Calculated properties

r2SCAN run on Al2AuAg [Pm], 1/1 superlattice finished: mean distance from Au to its 6 nearest neighbours = 2.655 Å, mean distance from Ag to its 6 nearest neighbours = 2.717 Å